Computed values

Within DFT-r2SCAN, orthorhombic RuCo<sub>6</sub>Ni<sub>2</sub> (Immm) is found to have a lattice parameter a of 2.485 Å and a unit-cell parameter c of 10.67 Å. hexagonal SiSn (P6<sub>3</sub>mc) was studied in DFT-PBEsol, where its volume equals 26.9 Å³/atom. α-CO (P2<sub>1</sub>3) (at 1 GPa) was studied in rev-vdW-DF2, where its volume equals 17.9 Å³/atom. Within M06, beta-acetonitrile (C<sub>2</sub>H<sub>3</sub>N) (uniaxial strain ε = +4.5% along [010]) is found to have a calculated energy gap of 8.91 eV.